Formula	Method	Remark	E_TS (additive-assisted, on oxide) [eV]
HF + CF₃COOH (T = 220 °C, p = 20000 Pa)	B3LYP-D3(BJ)	the pressure is the additive's, beside 1,000 Pa of HF	0.26